Calculated properties

| Formula | Symmetry | System | Functional | Average volume per atom [Å³ per atom] |
|---|---|---|---|---|
| orthorhombic Ga3InNP2As | Pmm2 | -1.5% biaxial strain in the (001) plane | PBEsol | 19.1 |